HISS gives a neutral Sc-site vacancy (next to 1 Au, 3 S and 2 Se) in Sc4AuSeS2 [P2/m] (cell size N_atoms = 32) a density of states within about 0.4 eV of the Fermi level of 0.392 states/eV per atom. SOGGA gives Cu [Fm-3m] a density of states within about 0.4 eV of the Fermi level of 0.298 states/eV per atom. LDA gives Nb8V [I4/mmm] a density of states within about 0.4 eV of the Fermi level of 1.438 states/eV per atom. HSE06 gives Sc2ZnAl [P4/mmm] a density of states within about 0.4 eV of the Fermi level of 0.421 states/eV per atom. HSE06 gives In substituting for Zn in SrPtZn [P63/mmc] (1 in 8) (remark: doubtful) a density of states within about 0.4 eV of the Fermi level of 0.296 states/eV per atom. SOGGA gives a Zn atom occupying a Cu lattice site in ZrCuGaGe [P4/nmm] (site fraction 1/8) a density of states within about 0.4 eV of the Fermi level of 0.461 states/eV per atom. EV93 gives a Ni atom occupying a Co lattice site in Mn6CoPt [P4/mmm] (site fraction 1/4) a density of states within about 0.4 eV of the Fermi level of 1.330 states/eV per atom, a spin polarisation near the Fermi level of 8.93 %, a net spin moment of the cell of 15.32 μB and a largest spin moment on one atom of 2.112 μB. vdW-DF3-opt2 gives In substituting for Ga (site 4 of 5) in Ga5Al3N5P3 [P3m1] (1 in 15) a density of states within about 0.4 eV of the Fermi level of 0.074 states/eV per atom. HISS predicts that a neutral Ag-site vacancy in L11 PdAg (cell size N_atoms = 32) has a density of states within about 0.4 eV of the Fermi level of 0.316 states/eV per atom. HISS predicts that C15 NbCr2 has a density of states within about 0.4 eV of the Fermi level of 0.582 states/eV per atom. r2SCAN gives a Sn atom occupying a Zr lattice site in ScHfZr2N [P2/m] (site fraction 1/12) a density of states within about 0.4 eV of the Fermi level of 0.835 states/eV per atom. r2SCAN predicts that Ta4CoSi [P4/mcc] has a density of states within about 0.4 eV of the Fermi level of 0.695 states/eV per atom. HSE03 gives Ba3Sc2TaO9 [P-3m1] a density of states within about 0.4 eV of the Fermi level of 0.469 states/eV per atom. LDA predicts that HfNbSn2S8 [Pm] has a density of states within about 0.4 eV of the Fermi level of 0.268 states/eV per atom. r2SCAN gives a Ba atom occupying a Ca lattice site in CaYPd4In2 [P-6m2] (site fraction 1/4) a density of states within about 0.4 eV of the Fermi level of 0.472 states/eV per atom. HSE06 gives Se substituting for O in Y3InO [P63/mmc] (1 in 6) a density of states within about 0.4 eV of the Fermi level of 0.739 states/eV per atom. r2SCAN predicts that a neutral Sn-on-Au antisite in Ag2AuSn [P4/mmm] (cell size N_atoms = 32) has a density of states within about 0.4 eV of the Fermi level of 0.303 states/eV per atom. r2SCAN predicts that a neutral C interstitial in ZrNbGe2Sb2 [P4mm] (cell size N_atoms = 24) has a density of states within about 0.4 eV of the Fermi level of 0.311 states/eV per atom. WC gives Co21B6Ge2 [Fm-3m] a density of states within about 0.4 eV of the Fermi level of 1.147 states/eV per atom, a spin polarisation near the Fermi level of -28.69 % and a largest spin moment on one atom of 1.439 μB. MS-B86bl gives an Al atom occupying a Si lattice site (site 5 of 5) in TiW4Si10 [I4/mmm] (dopant: Al, 10%) a density of states within about 0.4 eV of the Fermi level of 0.273 states/eV per atom. r2SCAN predicts that a neutral Sc-on-Zn antisite in Sc4Pd2NiZn [R-3m] (32-atom cell) has a density of states within about 0.4 eV of the Fermi level of 0.762 states/eV per atom. PBEsol gives Pd2Ag5 [P-1] a density of states within about 0.4 eV of the Fermi level of 0.297 states/eV per atom. PBEsol predicts that a neutral In-on-Co antisite in InCoSb [F-43m] (cell size N_atoms = 24) has a density of states within about 0.4 eV of the Fermi level of 0.447 states/eV per atom. PBEsol gives a neutral Al-on-Sr antisite in SrCaAuAl [Amm2] (cell size N_atoms = 24) a density of states within about 0.4 eV of the Fermi level of 0.658 states/eV per atom. HSE06 predicts that a neutral Co-on-Rh antisite (site 1 of 2) in Ru2Rh3CoAl6 [I4/mmm] (cell size N_atoms = 24) (remark: doubtful) has a density of states within about 0.4 eV of the Fermi level of 0.196 states/eV per atom. MS1 gives iron dinitride (FeN2) [Pnnm] a density of states within about 0.4 eV of the Fermi level of 0.484 states/eV per atom and a largest spin moment on one atom of 0.000 μB. HSEsol predicts that a neutral O interstitial in LaFe2 [Fd-3m] (cell size N_atoms = 24) has a density of states within about 0.4 eV of the Fermi level of 0.540 states/eV per atom, a spin polarisation near the Fermi level of -24.46 % and a largest spin moment on one atom of 2.862 μB. LDA gives a Pb atom occupying an As lattice site (4-fold site) in Ca2TiRh4As3 [P-4m2] (site fraction 1/9) a density of states within about 0.4 eV of the Fermi level of 0.655 states/eV per atom. SOGGA gives a neutral O-site vacancy (site 1 of 2) in hollandite KCr4O8 (cell size N_atoms = 26) a density of states within about 0.4 eV of the Fermi level of 0.371 states/eV per atom, a spin polarisation near the Fermi level of 98.97 %, a net spin moment of the cell of 20 μB and a largest spin moment on one atom of 2.503 μB. OFR2 predicts that a neutral Mg-on-Al antisite in MgInAl [I4mm] (cell size N_atoms = 27) has a density of states within about 0.4 eV of the Fermi level of 0.438 states/eV per atom. HISS gives a neutral Ir-site vacancy (site 3 of 4) in Ti2Ir9Ni [P4/mmm] (cell size N_atoms = 48) a density of states within about 0.4 eV of the Fermi level of 0.572 states/eV per atom. r2SCAN predicts that a neutral Hf interstitial in Hf6N5 [C2/m] (33-atom cell) has a density of states within about 0.4 eV of the Fermi level of 0.351 states/eV per atom.